First-principles data

SrGa2As2O (R3m) was studied in r²SCANh, where its calculated least direct gap equals 1.89 eV, its calculated band gap with spin-orbit coupling equals 1.79 eV, its density equals 5.11 g/cm³ and its energy above competing phases equals 10 meV/atom.
Within r²SCAN, Fe3O2(O2)3 (R-3m) is found to have a mean absorption of a small sphere in water from 400 to 700 nm of 23.4 μm² per μm³.
Within r²SCAN+rVV10, tin(II) oxide (R3) is found to have a formation energy of -1.38 eV per atom. Experimentally, SnO (P4/nmm) has a formation enthalpy of -286.4 kJ/mol (298 K).
Within r²SCAN, Ba4Ir6O19 (I23) is found to have a largest atomic moment of 0.43 μB, a magnetisation of 0.00 T, a size of the spin polarisation at Fermi level of 0.00 % and a lead of parallel spins over the best other order of -8 meV per magnetic atom.